According to r2SCAN+rVV10, In3TiO6 in R3, rhombohedral (remark: doubtful: it includes the strain energy of another functional's geometry) has a ΔH_f of -2.2 eV/atom.
According to DFT (PBE), ordered Cd0.5Zn0.5S in P3m1, trigonal (P3m1 order with 12% unlike pairs) (remark: doubtful: it includes the strain energy of another functional's geometry) has a ΔH_f of -0.7 eV/atom.
At the PET-OMat-S (machine-learned potential) level, HgCd2MgTe4 in Pm, monoclinic shows a ΔH_f of -0.5 eV/atom.
According to DFT (PBEsol), ordered Cd0.75Zn0.25Te in Cmmm, orthorhombic has a ΔH_f of -0.2 eV/atom.
According to DFT-LDA, PdMoGe in P4/nmm, tetragonal (remark: doubtful: it includes the strain energy of another functional's geometry) has a ΔH_f of -0.1 eV/atom.
According to SevenNet-0 (machine-learned potential), ZrTi3O8 in Pm has a ΔH_f of -3.1 eV/atom.
According to PET-MAD-S 1.6 (machine-learned potential), lead monoselenide (PbSe) in P6_3/mmc, hexagonal (remark: doubtful: it includes the strain energy of another functional's geometry) has a ΔH_f of -0.6 eV/atom. Experimentally, PbSe (Fm-3m) has a formation enthalpy of -23.9 kcal/mol (298 K).
According to DFT (PBEsol), SnNb2Pb3O9 in Pm, monoclinic has a ΔH_f of -2.0 eV/atom.